Computed values

PBEsol gives Zr6CoBi2 (space group P-62m, No. 189) a resistivity of a square wire of width 8 nm at 300 K of 34.5 μΩ cm.
r2SCAN+rVV10 predicts that TlSCN (thallium thiocyanate) (space group Pbcm, No. 57) has a volumetric mass density of 5.24 g/cm^3, a signed distance to the hull of all other phases (positive above) of 172 meV/atom and a cohesive energy of the solid of 4.49 eV atom⁻¹. Measurements on it find a density of 4.956 g/cm³ (293 K).